DFT results

alpha-Al2O3 (R-3c), Mo on Al's site, charge +1, spin 1, about C1 symmetry, nucleus: Al with 6 O at 1.85 to 1.97 Å, 3.28 Å from the atom with the most spin by DD-PBE0 on HSE06 geometries → quadrupole coupling eQVzz/h of ²⁷Al 1.81 MHz, net spin on the atom (in its Voronoi cell) 0.005 electrons
2H-AlN, complex of substitutional carbon on the nitrogen site and substitutional sulfur on the nitrogen site, charge +1, spin 1/2, about Cs symmetry, nucleus: Al with 4 N at 1.88 to 1.90 Å, 4.76 Å from the atom with the most spin, mean of 2 alike by DD-PBE0 on HSE06 geometries → quadrupole coupling eQVzz/h of ²⁷Al 2.49 MHz, net spin on the atom (in its Voronoi cell) 0.004 electrons